{"compound": "ruthenium–barium neutral-atom pair in isolation", "system": "lowest electronic state found, head-on collision, by centre-of-mass energy", "method": "scalar-relativistic MP2", "remark": "not checked against measurements; less sure, as one determinant describes the pair poorly", "r_min at 1000 eV [Å]": 0.718}